Simulation summary

compound	space group	theory	result
Cu2PtIr	R-3m, #166	r2SCAN	worst-axis resistivity scaling figure of merit ρ_0 × λ 11.7 ×10⁻¹⁶ Ω m²; spin polarization of the current 15 %
Cr4InNiS8	F-43m, #216	r2SCAN	In quadrupolar coupling magnitude 43.3 MHz; highest In NQR frequency 7.21 MHz; principal EFG component V_zz at the Cr site -0.56 ×10²¹ V/m²; asymmetry parameter of the electric field gradient at Cr 0.43; Cr quadrupolar coupling magnitude 2.03 MHz; highest Cr NQR frequency 1.04 MHz